{"compound": "CH3C(O)O(a) → CH3CO(a) + O(a) on the Cu(111) facet", "method": "optB88-vdW//rev-vdW-DF2", "remark": "the same calculation in rev-vdW-DF2 missed its lab check", "barrier height from the adsorbed reactant to the transition state [eV]": 1.82}
{"compound": "the reaction AlI3* → AlI2* + I* on Al-terminated Al3Ti(110)", "method": "harmonic transition-state theory on RPBE//rev-vdW-DF2", "remark": "it probably has a faster way to split", "log10 of the rate constant of the forward reaction in s⁻¹ at 200 °C": 12.2, "log10 of the rate constant of the forward reaction in s⁻¹ at 300 °C": 12.2, "log10 of the rate constant of the forward reaction in s⁻¹ at 400 °C": 12.2, "log10 of the reverse rate coefficient in s⁻¹ per surface site at 300 °C, for unit coverages of the reacting species": 10.9, "log10 of the reactive uptake coefficient per gas-surface collision at T = 300 °C": 0.0}
{"compound": "Si(111), with one H on each top Si atom", "system": "ordered monolayer of the alkyne C8H6 (Si-H* + R-C≡CH → Si-CH=CHR*, R = phenyl), 5.21 molecules per nm², 2 per cell", "method": "r²SCAN+rVV10 on rev-vdW-DF2 geometries", "remark": "not checked against measurements", "SAM formation energy per molecule vs the unfunctionalized surface and gas-phase precursor (negative if exothermic) [eV]": -2.42}
{"compound": "the gas-phase dissociative electron attachment e⁻ + WF3Cl → WF2Cl⁻ + F", "method": "r²SCAN-D4//ωB97X-D3(BJ)", "remark": "not checked against measurements; a ground state's spin is unsure", "thermochemical onset at 0 K [eV]": 4.12}
{"compound": "niobium monosulfide (NbS)", "space_group": "P-6m2, #187", "system": "structure optimized with r2SCAN", "method": "PBEsol", "G/A (ballistic) across (0001) [×10¹⁵ S/m²]": 1.10, "G/A (ballistic) across (10-10) [×10¹⁵ S/m²]": 0.830, "G/A (ballistic) across (11-20) [×10¹⁵ S/m²]": 0.835, "G/A (ballistic) across (10-11) [×10¹⁵ S/m²]": 0.959}
{"compound": "low-density a-InGaZnO4 model with ρ = 4.75 g·cm⁻³", "system": "O atom (bonded to 2 In and 1 Ga; 3.19 Å from the defect) at an O vacancy (charge 0; the missing O was bonded to 3 In and 1 Ga; nearest metals In at 1.6 Å, In at 2.2 Å, In at 2.5 Å, Ga at 2.6 Å and Zn at 3.4 Å)", "method": "HSE06 on r²SCAN geometries", "remark": "such values missed their lab check; a learned potential made the glass", "¹⁷O NMR quadrupolar coupling parameter C_Q [MHz]": 4.98}
{"compound": "(3-aminopropyl)triethoxysilane adsorbed on Mo(110), with half a layer of O in threefold hollows (2×1)", "system": "coverage 0.55 × 10¹⁴ cm⁻², molecular state", "method": "vdW-DF2", "shortest bond from adsorbate N to surface Mo [Å]": 2.37}
{"compound": "gaseous RhOI2", "system": "name: diiodooxorhodium", "method": "B2GP-PLYP-D3(BJ)//ωB97X-D3(BJ)", "remark": "not checked against measurements", "vertical ionisation energy (VIE) [eV]": 8.99, "adiabatic ionization potential with rearrangement of the cation [eV]": 9.85, "adiabatic electron affinity (EA_a) [eV]": 3.23}
{"compound": "β-gallium oxide", "system": "In_Ga center, octahedral Ga site, neutral charge state, defect concentration 1 × 10²⁰ cm⁻³", "method": "r²SCAN + T-matrix and Boltzmann transport", "remark": "this method missed its lab check", "average defect scattering rate of 1.5 THz phonons from the force-constant difference alone [ns⁻¹]": 0.37, "average defect scattering rate of 2 THz phonons from the force-constant difference alone [ns⁻¹]": 1.5, "average defect scattering rate of 3 THz phonons from the force-constant difference alone [ns⁻¹]": 9.0, "average defect scattering rate of 4 THz phonons from the force-constant difference alone [ns⁻¹]": 23, "average defect scattering rate of 6 THz phonons from the force-constant difference alone [ns⁻¹]": 23}
{"compound": "the aqueous cleavage of the Si-O bond of Si(OH)2F-OSi(OH)3 (a cluster model of SiO2) by HF with H3O⁺", "system": "3 further explicit waters, etchant at 1 mol/L, its parts already together, associative path", "method": "DLPNO-CCSD(T)/CBS//B3LYP-D4 plus ωB97M-V/SMD solvation", "remark": "this method missed its lab check", "Gibbs free energy change from the separated reactants to the product complex at 25 °C [kJ/mol]": 15.9}
{"compound": "IrCl(CO)2⁻ + CO⁺ ion-pair channel of gas-phase IrCl(CO)3 under electron impact", "method": "ωB97M-V//ωB97X-D3(BJ)", "remark": "not checked against measurements", "thermochemical onset at 0 K [eV]": 13.65}
{"compound": "single-silanol-terminated (101) surface of α-cristobalite SiO2 with a hydroxyl density of 4.9 nm⁻²", "system": "etch step (*O)2Si(OH)2 + H2O(g) + NH3(g) → (*O)Si(OH)3 + *OH + NH3(g) (H2O breaking the Si-O back bond, with NH3 as the proton's relay; once the site has reacted with 1 H2O), 1.63 nm² supercell", "method": "RPBE//r²SCAN+rVV10", "remark": "r2SCAN+rVV10 missed its lab check on barriers; a higher saddle may lie on the way; the saddle covers only a later part of the step", "activation barrier relative to the adsorbed reactants [eV]": 1.17, "ETS (relative to separated reactants) [eV]": 0.48}
{"compound": "unsaturated bond on a Si atom bonded to three other Si atoms, close to the interface of Al2O3 on Si(001)", "system": "0.9 Å into the Si from interface 1, the upper (001) face of Si against Al2O3, total charge 0, reaction: Si-H + H′2 → Si-H′ + HH′", "method": "r²SCAN+rVV10", "remark": "one path at one site in one model; the same calculation in HSE06 missed its lab check", "energy change of the reaction (products minus reactants) [eV]": 0.00}
{"compound": "gas-phase reaction Mo2Br8 → 2 MoBr4", "method": "optB88-vdW//PBE0-D3(BJ)", "remark": "not checked against measurements; a ground state's spin is unsure", "ΔH_diss at 298 K [kJ/mol]": 36.1}
{"compound": "a-In–Ga–Zn–O with cation ratio In:Ga:Zn = 10:1:1", "system": "O atom (bonded to 4 In; 3.11 Å from the defect) at an O vacancy holding one H (charge +1; as H on metal; the missing O was bonded to 4 In; nearest metals In at 2.1 Å, In at 2.2 Å, In at 2.3 Å, In at 2.6 Å and In at 3.5 Å)", "method": "r2SCAN", "remark": "such values missed their lab check; a learned potential made the glass", "¹⁷O NMR quadrupolar coupling parameter C_Q [MHz]": -2.47, "ηQ": 0.67}
{"compound": "a-In–Ga–Zn–O with cation ratio In:Ga:Zn = 4:2:3", "system": "Ga atom (bonded to 4 O; 2.71 Å from the defect) at an O vacancy holding one H (charge -1; as H on metal; the missing O was bonded to 1 In, 1 Ga and 2 Zn; nearest metals Zn at 1.6 Å, In at 2.0 Å, In at 2.2 Å, Zn at 2.3 Å and Ga at 3.0 Å)", "method": "HSE06 on r²SCAN geometries", "remark": "such values missed their lab check; a learned potential made the glass; it may ionize in a larger cell; metals trap two of the electrons, and in HSE06 such forms are almost never as stable as charge +1", "nuclear quadrupole coupling constant C_Q of ⁷¹Ga [MHz]": 21.0}
{"compound": "the reaction Ru(acac)2* → Ru(acac)* + acac* on Ru(10-15)", "system": "acac: acetylacetonate", "method": "r²SCAN+rVV10//rev-vdW-DF2", "remark": "the same calculation in rev-vdW-DF2 missed its lab check; the barrier may be too low, as DFT didn't follow the whole path", "barrier height from the adsorbed reactant to the transition state [eV]": 0.38}
{"compound": "the reaction AlH(CH3)2* → AlH(CH3)* + CH3* on Al-terminated θ-CuAl2(001) precovered with 2.2 acac per nm²", "system": "1.83 nm² cell, acac: acetylacetonate", "method": "RPBE//rev-vdW-DF2", "remark": "the layer has a lower arrangement that the search missed; the surface itself rearranges; counts from the reactant's rearranged layer; the top lies below the separated reactants or products", "transition-state level on the energy profile, with the gas-phase reactant as zero [eV]": -0.35}
{"compound": "acid hydrolysis of the Si–N bond in the silicon nitride cluster model Si(NHSiH3)(OH)2-NHSiH3 by H3O⁺ in aqueous solution", "system": "plus 3 explicit H2O, etchant conc. 1 M, proceeding associatively", "method": "ωB97M-V/C-PCM//B3LYP-D4", "remark": "this method missed its lab check; the change with temperature is unreliable; ωB97M-V's Si-N barriers are far below those from measured etch rates", "log10 of the per-bond transition state theory rate in s⁻¹ at 80 °C in 1 M etchant": 3.8, "log10 of the per-bond transition state theory rate in s⁻¹ at 160 °C in 1 M etchant": 3.3}
{"compound": "Ti(OH)4(H2O)2 + C2H5NO2 = Ti(C2H4NO2)(OH)3(H2O) + 2 H2O (aqueous)", "system": "ligand, in any protonation state: acetohydroxamate", "method": "ωB97M-V/SMD//B3LYP-D4 with 12 explicit outer waters plus a DLPNO-CCSD(T) correction found without them", "remark": "not checked against measurements, and ωB97M-V/SMD's mean absolute error on binding constants is 1.8 log units", "decimal logarithm of the equilibrium constant K at 25 °C": 13.0}
{"compound": "amorphous HfO2 with 6.7 OH per nm²", "system": "tetrakis(dimethylamido)hafnium adsorbed on a full inhibitor layer of butanethiol (bound by BuSH + OH* → C4H9S* + H2O; 3.3 per nm²), 1.19 nm² cell", "method": "ωB97M-V//r²SCAN+rVV10", "remark": "not checked against measurements; one patch of a glass that a learned potential made", "energy change on adsorption of the intact molecule (negative if bound) [eV]": -0.97}
{"compound": "gas-phase reaction ZrCl4(OH2) → ZrCl4 + H2O", "method": "a collision-limit estimate on ωB97M-V//PBE0-D3(BJ)", "remark": "not checked against measurements", "log10 of the upper-bound first-order rate constant (s⁻¹) in the high-pressure limit at 200 °C": 9.3, "log10 of the upper-bound first-order rate constant (s⁻¹) in the high-pressure limit at 300 °C": 10.4, "log10 of the upper-bound first-order rate constant (s⁻¹) in the high-pressure limit at 400 °C": 11.2}
{"compound": "gas-phase dissociative ionization e⁻ + HfCl3(OSiMe3) → HfCl2(OSiMe3)⁺ (rearranged) + Cl + 2 e⁻", "method": "PBE0-D3(BJ)//ωB97X-D3(BJ)", "remark": "not checked against measurements", "thermochemical onset at 0 K [eV]": 11.70}
{"compound": "otherwise H-saturated 4H-SiC(0001)", "system": "reaction H(g) + NH2* → NH* + H2(g) (abstraction by a radical) at a surface Si atom, H bonded to a neighbouring Si, A = 0.98 nm² per cell", "method": "r²SCAN+rVV10", "remark": "not checked against measurements", "reaction energy ΔE, separated reactants → separated products [eV]": 0.30}
{"compound": "gas-phase reaction Ru(chd)(CO)2 + Si(OH)(OSiH3)3 → RuH(OSi(OSiH3)3)(chd)(CO)2", "system": "second reactant: a molecular model of a lone silanol; surface modeled: silica; chd: 1,3-cyclohexadiene", "method": "ωB97X-D3(BJ)", "remark": "the path may end in a higher isomer of the product", "H–O distance in the product (broken bond) [Å]": 3.68, "Mayer's bond order for the ruptured hydrogen-oxygen bond in the reaction product": 0.00, "d(Ru–H) of the new bond in the product [Å]": 1.59, "Ru–H Mayer bond order in the product (new bond)": 0.79, "d(Ru–O) of the new bond in the product [Å]": 2.13, "Ru–O Mayer bond order in the product (new bond)": 0.49}
{"compound": "gaseous SiMe3(OAc)⁺", "system": "doublet, cation of: (acetato)trimethylsilane", "method": "ωB97X-D3(BJ)", "max Hirshfeld ρ_spin on one CH₃ ligand": 0.77, "Hirshfeld spin population on the acetato ligand": 0.03}
{"compound": "the reaction CH3N* → CH3* + N* on Si-terminated NbSi2(10-12)", "method": "r²SCAN+rVV10//rev-vdW-DF2", "remark": "the same calculation in rev-vdW-DF2 missed its lab check; the surface itself rearranges", "barrier height from the adsorbed reactant to the transition state [eV]": 2.03}
{"compound": "tetragonal P42/nmc HfO2 with Mn substituting 3.12% of the cation sites and charge-compensating vacancies on 1.56% of the O sites", "system": "0 GPa, Hf31MnO63 quasirandom supercell, single configuration", "method": "r2SCAN", "remark": "not checked against measurements; the tetragonal cell is distorted, and is tetragonal only on average; the cell is held, and may deform if free", "average ion-clamped dielectric constant ε∞": 4.67}
{"compound": "gas-phase dissociation AlHEt2⁺ → AlEt2 + H⁺", "method": "ωB97M-V//ωB97X-D3(BJ)", "remark": "not checked against measurements", "dissociation energy at 0 K [eV]": 8.62}
{"compound": "skutterudite-type nickel triphosphide", "method": "r²SCAN+rVV10//rev-vdW-DF2", "remark": "not checked against measurements", "free energy of formation from the elements (solid Ni + black phosphorus) at 200 °C, harmonic approximation [eV/atom]": -0.330, "free energy of formation from the elements (solid Ni + black phosphorus) at 300 °C, harmonic approximation [eV/atom]": -0.326, "free energy of formation from the elements (solid Ni + black phosphorus) at 400 °C, harmonic approximation [eV/atom]": -0.323}
{"compound": "the gas-phase reaction InMe2Br → InMe2 + Br", "method": "ωB97M(2)//PBE0-D3(BJ)", "remark": "not checked against measurements", "enthalpy of bond dissociation at 298 K [kJ/mol]": 372.4}
{"compound": "Ta", "space_group": "Im-3m", "system": "step along [1-11] on the (110) surface, unreconstructed, one layer high, from the vicinal (4 3 -1) surface with terraces 9.4 Å wide", "method": "RPBE on rescaled PBEsol geometries", "remark": "the same calculation in r2SCAN+rVV10 missed its lab check", "step formation energy E_step per unit cell along the step [meV]": 460, "step formation energy β per unit length [meV/Å]": 159.1}